Simulation summary

DFT-PBEsol predicts that a (10-10)-oriented surface of Ti-Al compound TiAl [P-3m1] (film 7.7 angstroms in thickness) has a density of states within about 0.2 eV of the Fermi level of 1.107 states/eV per atom.

DFT-PBE gives a (100)-oriented D022 TaPd3 surface (film 5.9 angstroms in thickness) a density of states within about 0.2 eV of the Fermi level of 0.822 states/eV per atom.

DFT-PBEsol predicts that the (11-20) surface of RhCo [R-3m] (3.9 Å film) has a density of states within about 0.2 eV of the Fermi level of 1.788 states/eV per atom, a spin polarisation near the Fermi level of -27.50 % and a largest spin moment on one atom of 1.983 μB.

DFT-PBEsol gives PdNiSi2 [Pmn21] a density of states within about 0.2 eV of the Fermi level of 0.291 states/eV per atom.

optB88-vdW predicts that the Co-Al compound CoAl6 [C2/m] has a density of states within about 0.2 eV of the Fermi level of 0.438 states/eV per atom.

DFT-PBE predicts that a (010)-oriented ordered W0.5Mo1.5N surface [Imm2] (film 8.5 angstroms in thickness) has a density of states within about 0.2 eV of the Fermi level of 0.647 states/eV per atom.

AM05 predicts that a film, in (11-20) orientation, of NiAs (nickel arsenide) (~7 Å thick) has a density of states within about 0.2 eV of the Fermi level of 0.608 states/eV per atom.

DFT (LDA) gives a (001)-oriented rock-salt HfN surface [Fm-3m] (film 9.1 angstroms in thickness) a density of states within about 0.2 eV of the Fermi level of 0.439 states/eV per atom.